First-principles data

## Hf7ZrO16 (P1), (001) surface, ending in 2 O over 2 O, 2 Hf and HfZr, from the bulk band edges
hybrid DFT (HSE06) results
valence band maximum below the vacuum level: 8.64 eV

## Sn4(C2O4)(PO4)2 (P21/c), (011) surface, ending in O over SnO, P and SnO, from the bulk band edges
hybrid DFT (HSE06) results
valence band maximum below the vacuum level: 6.95 eV

## Sr7HfB6O18 (R-3), (10-11) slab, O termination above B, from the bulk band edges
hybrid DFT (HSE06) results
valence band maximum below the vacuum level: 7.33 eV

## Na2S2O7 (P-1), (100) surface, ending in O over NaO, from the bulk band edges
hybrid DFT (HSE06) results
valence band maximum below the vacuum level: 8.42 eV